Simulation summary

MgSnPAs (I2$_{1}$2$_{1}$2$_{1}$, #24), Bi atom occupying a Sn lattice site, 1 in 8 | LAK (remark: doubtful: it includes the strain energy of another functional's geometry) | substitutional energy 1.42 eV
MgLa$_{2}$Al$_{7}$ (P$\bar{4}$m2, #115), Si atom occupying an Al lattice site (site 2 of 5), 1 in 28 | r²SCAN+SOC | substitutional energy 0.50 eV
A15 V$_{3}$Ir (Pm$\bar{3}$n, #223), Zn atom occupying an Ir lattice site, 1 in 8 | r²SCAN | substitutional energy 2.27 eV
Mg$_{3}$La$_{4}$Ag (P4/mmm, #123), Pd atom occupying an Ag lattice site, 1 in 4 | r²SCAN | substitutional energy -1.01 eV
Ti$_{2}$GaC MAX phase, Cl atom occupying a C lattice site, 1 in 8 | MACE-MPA-0 (machine-learned potential) | substitutional energy 1.80 eV
Cd2SnO4 (Pbam), P substituting for O (5-fold site), 1 in 16 | optPBE-vdW | substitutional energy 4.78 eV
TaWMoP3 (P-6m2), Nb substituting for Ta (site 1 of 2), 1 in 6 | rev-vdW-DF2 (remark: doubtful: it includes the strain energy of another functional's geometry) | substitutional energy -0.21 eV
tetragonal B2 Cu1 Rh5 Sc2 (P4/mbm), C_B, substitution level 1/8 | MS-B86bl (remark: doubtful: it includes the strain energy of another functional's geometry) | substitutional energy 1.87 eV
Sc7P3 (P63mc), Nb substituting for Sc (site 1 of 3), 1 in 28 | GGA-PBEsol | substitutional energy 0.18 eV
CeNi$_{2}$Al$_{3}$ (P6/mmm, #191), Lu atom occupying a Ce lattice site, 1 in 6 | GGA-PBEsol | substitutional energy -0.10 eV
zinc sulfide (ZnS) (P3m1, #156), Si atom occupying a S lattice site (site 6 of 8), 1 in 24 | r²SCAN | substitutional energy 4.94 eV
Ga$_{2}$AlBAs$_{4}$ (Cm, #8), C atom occupying an As lattice site (site 1 of 4), 1 in 36 | PET-OMAD-S (machine-learned potential) | substitutional energy 1.42 eV
Ca2Ni4AlSi3 (C222), Sb substituting for Si (4-fold site), 1 in 9 | LDA (remark: doubtful: it includes the strain energy of another functional's geometry) | substitutional energy 0.65 eV
BeZn3Te4 (P3m1), Ag substituting for Be, 1 in 4 | r²SCAN | substitutional energy 1.03 eV
GeSi7 (C2/m), Sb substituting for Ge, 1 in 6 | LDA (remark: doubtful: it includes the strain energy of another functional's geometry) | substitutional energy 1.01 eV
Pb$_{3}$Sn$_{3}$SSe$_{5}$ (P3m1, #156), Bi atom occupying a Sn lattice site (site 2 of 3), 1 in 12 | HSE (remark: doubtful) | substitutional energy 0.70 eV